H-covered InP(001)-2×2, neutral Se atom on P's site, one H on each dimer, 1.39 nm² cell / r²SCAN+rVV10 (remark: the dopant has lost some of that site's bonds) / mean length of the Se atom's bonds to the host (in the top atomic layer (a threefold site next to one anion)) 2.61 Å